Calculated properties

## AlAgMg$_2$Te$_4$ (space group I$\bar{4}$2m), arsenic substitutional on tellurium ($\mathrm{As_{Te}}$), substitution level 1/20
r2SCAN results
cell length a: 6.418 Å
unit-cell parameter c: 12.39 Å
mean dopant-site bond length (CN = 4): 2.548 Å
volume change per atom: -1.151 %

## ZrCuNaTe$_3$ (100) surface (space group Pnma), film thickness 7.4 Å
r2SCAN results
IP: 3.62 eV